DFT results

According to PET-OMat-S (machine-learned potential), CaPdAlSi (R3m) has a B0 of 68 GPa.
According to RPA@r²SCAN, Ir2TeSeF2 (No. 156) (1 + 1 superlattice) has a formation energy per atom of -0.6 eV per atom.
At the HSE06 level, ZnCo4Hf (No. 216) shows a near-Fermi-level density of states (DOS, window half-width ≈ 0.4 eV) of 0.377 states/eV per atom, a spin polarization near the Fermi level of -3.98 % and a max. atomic spin moment ms of 1.963 μB.
At the r²SCAN-L level, ordered CuCNSe0.5S0.5 (No. 156) (1 + 1 superlattice) shows a volume of 18 Å^3/atom.
According to HSE06, B2SbP (Pmc21) has a formation energy per atom of 0.0 eV per atom.
At the r2SCAN level, a sheet of FeCl2 (remark: doubtful: it includes the strain energy of another functional's geometry) shows a formation energy per atom of -1.0 eV per atom.
According to r²SCAN+D3(BJ), GeAsSe (No. 12) (remark: doubtful) has a me* of 0.15 m0.
According to MACE-MPA-0+D3(BJ) (machine-learned potential), RbKH2S2O6 (P-1) (2 + 2 superlattice) has a B0 of 21 GPa.
At the PBEsol+DMFT level, ordered Hf0.5Ti0.5I2.5Br0.5 (No. 8) (1 + 1 superlattice) shows a computed energy band gap of 0.0 eV.
According to PBEsol, ordered AgAl0.5Ga0.5O2 (No. 164) (1 + 1 superlattice) has a me* of 0.40 m0.
At the PET-OMat-S (machine-learned potential) level, Nb2SeS (Pmm2) (2 + 2 superlattice) shows a volume of 17 Å^3/atom.
According to optB88-vdW, ZrCoGe (Pnma) has a near-Fermi-level density of states (DOS, window half-width ≈ 0.4 eV) of 0.728 states/eV per atom.
In experiments on TiAl (γ, P4/mmm), the bulk modulus is 110 GPa (298 K). At the HSE06 level, gamma-titanium aluminide shows a B0 of 122 GPa.
At the PBEsol level, ordered YTa0.5Nb0.5O4 (No. 82) (1 + 1 superlattice) (remark: doubtful: two programs disagree under PBEsol) shows an optical extinction coefficient at a wavelength of 193 nm of 0.966.
According to PET-OMat-S (machine-learned potential), WCrB8 (No. 31) (2 + 2 superlattice) has a B0 of 259 GPa.
In experiments on CaTiO3 (perovskite, orthorhombic, Pnma), the refractive index is 2.38 (at 589 nm). At the HSE06+BSE level, cubic calcium titanate (No. 221) shows a reflectance at 589 nm of 18.53 % and a 589 nm refractive index of 2.512.
According to LDA, GaAlNp (No. 191) (1 + 1 superlattice) has a near-Fermi-level density of states (DOS, window half-width ≈ 0.4 eV) of 1.765 states/eV per atom, a spin polarization near the Fermi level of 28.89 % and a max. atomic spin moment ms of 3.226 μB.
At the r²SCAN-L level, Mg2NiAl (P63/mmc) shows a near-Fermi-level density of states (DOS, window half-width ≈ 0.4 eV) of 0.366 states/eV per atom.
According to rVV10, CoNi3Se4 (P-43m) has a near-Fermi-level density of states (DOS, window half-width ≈ 0.4 eV) of 0.904 states/eV per atom, a spin polarization near the Fermi level of 10.51 %, a max. atomic spin moment ms of 1.173 μB, a MAE per atom (> 0 for easy axis) of 0.000 meV per atom, a uniaxial magnetocrystalline anisotropy constant Ku (positive for easy axis) of 0.000 MJ/m³ and an orbital magnetic moment μL of the most magnetic species of 0.052 μB.
At the r2SCAN level, Ni2Co2Ir (No. 83) (1 + 1 superlattice) shows a magnetization M of 1.2 μ_B/atom.
According to SevenNet-0+D3(BJ) (machine-learned potential), NbSeSH (R3m) (2 + 2 superlattice) has a second-order elastic constant C44 of 8.10 GPa and a ν (Hill average) of 0.378.
At the PBEsol level, ordered PbHf0.5Zr0.5O3 (No. 38) (2 + 2 superlattice) shows a formation energy per atom of -2.6 eV per atom.
According to PBEsol, ordered Ba0.5Ca0.5Pt2BiSb (No. 6) (1 + 1 superlattice) has a near-Fermi-level density of states (DOS, window half-width ≈ 0.4 eV) of 0.492 states/eV per atom.
According to HSE06+D3(BJ), MoNbTaZrS8 (No. 6) (2 + 2 superlattice) has a magnetization M of 0.1 μ_B/atom.